First-principles data

Task: estimate the DFT (PBEsol) result for TiZn2Cu4GeS8 (Pm).
Answer: onset of strong absorption (10 per μm) 1.434 eV, reflectance at 589 nm 33.25 %, refractive index at 589 nm 3.349, extinction coefficient at 589 nm 1.075, refractive index at 193 nm 2.201 and extinction coefficient at 193 nm 1.746

Task: estimate the DFT (r2SCAN) result for a neutral V_{Si} center (site 3 of 3) in CoSi4 (P3_121) (30-atom cell, Si-rich growth conditions).
Answer: defect formation energy 1.48 eV

Q: What does DFT (r2SCAN) give for a (11-20) thin film of AlW2 (approximately 13 Å thick, {110} in cubic notation, with platinum replacing the outermost aluminum)?
A: The work function is 5.05 eV.

Q: What does PBEsol+DMFT give for Ni substituting for Fe in FePt2Sn4 (P-1) (1 in 4)?
A: The largest lasting moment of a d shell in the paramagnet is 2.272 μB and the largest instantaneous moment of a d shell is 2.537 μB.

Task: estimate the TASK result for a Ge_{Ga} center (site 6 of 8) in Ga8TeSe5S2 (P1) (1 of 16 replaced) (remark: doubtful: the moment doesn't fit the electron count, so bands are partly filled on this k-mesh).
Answer: net spin moment of the cell 0.556 μB and largest spin moment on one atom 0.100 μB

Task: estimate the SevenNet-0 (machine-learned potential) result for W5V4Nb (P4/mmm) (remark: without LO-TO splitting).
Answer: top optical phonon 243 cm⁻¹

Q: What does DFT (r2SCAN) give for a neutral V_{O} center (site 1 of 4) in Ta5Ba2O9 (P4/mmm) (relative to the pure elements, supercell of 32 atoms)?
A: The defect formation energy is 6.21 eV.

Q: What does MS-PBEl give for the (110) surface of MgNbPt2 (P4/mmm) (8.1 Å film) (remark: doubtful: it includes the strain energy of another functional's geometry)?
A: The surface energy is 2.10 J/m².

Q: What does DFT (r2SCAN) give for an Al_{Ag} center in Ag3AsO4 (P-43n) (16.7% Al doping) (remark: doubtful: the average over energy may be far from the value at the Fermi level itself, and can even change the other way)?
A: The density of states within about 0.4 eV of the Fermi level is 0.266 states/eV per atom.

Task: estimate the DFT (PBEsol) result for Ag3Pd4Ni (Fmmm).
Answer: net moment 0.12 μB per atom

Q: What does DFT (r2SCAN) give for the Al2Ta3 (100) surface (P4/mbm) (d_slab = 13.8 Å)?
A: The surface energy is 2.89 J/m².

Q: What does SevenNet-l3i5 (machine-learned potential) give for SnInLa2Ca2Ge4 (P2/m)?
A: The volume is 25.7 Å³ per atom.

Task: estimate the rev-vdW-DF2 result for a freestanding sheet of α-MgCl2 (thickness 1 layer).
Answer: hole mass (harmonic mean over directions) 0.970 m_e

Q: What does DFT (PBEsol) give for In3AlGe4O14 (R-3m) (remark: doubtful: the cell and its end members may not have kept one structure)?
A: The energy of mixing from In2Ge2O7 and Al2Ge2O7 in the Fd-3m structure is -5.090 meV/atom.

Q: What does hybrid DFT (HSE06) give for a P_{O} center (site 5 of 8) in Zn6CdMgO8 (Pm) (1 of 16 replaced)?
A: The calculated widest gap near the Fermi level is 0.940 eV and the calculated gap between filled and empty levels is 0.000 eV.

Task: estimate the hybrid DFT (HSE06) result for the tetragonal YC2 (001) surface (I4/mmm) (d_slab = 15.4 Å) (remark: doubtful: it includes the strain energy of another functional's geometry).
Answer: surface energy 1.12 J/m²